* hexagonal TaB₂ (101̄2) on a marcasite-type NiSb₂ (010) substrate, fit 4: r2SCAN+rVV10 ideal work of separation 2.22 J m-2, shortest distance across the interface 2.27 Å, work function difference (TaB₂ minus NiSb₂) -0.510 eV